Simulation summary

Calculations on CuGaSnSiO6 in R3 with r2SCAN yield a ΔH_f of -1.89 eV per atom.

With PET-OMat-S (machine-learned potential), we obtain for Fe substituting for Pd in Sc2Pd2Ag in P4/mbm (1 in 12) a ΔE_sub of 1.81 eV.

With PBEsol, we obtain for Cu_Ni in SrRuNiSi2 in I-4m2 (1-in-5 replacement) a DOS within ~0.4 eV of E_F of 0.480 states/eV per atom.

With PBEsol, we obtain for Se_P in GaP in P4_2/mnm (1-in-16 replacement) a ΔE_sub of 0.53 eV.

Calculations on CdHg5Te6 in P31m with Stillinger-Weber (force field) yield a polycrystalline shear wave velocity of 1.407 km/s and a θ_D^el of 145.6 K.

With GAM, we obtain for the (110) surface plane of MgTaIrZn in F-43m (t_film = 4.4 Å) (remark: doubtful: it includes the strain energy of another functional's geometry) a specific surface energy of 1.98 J/m².

Calculations on neutral In_i in CuIn2Bi2 in C2/c (supercell size: 30 atoms, reference: pure elements) with PBEsol (remark: doubtful) yield a ΔE_f of 1.21 eV.

Calculations on a neutral Au vacancy in BaAu3Si in R3 (35-atom cell, from the pure elements) with SG4 (remark: doubtful: it includes the strain energy of another functional's geometry) yield a ΔE_f of 0.55 eV.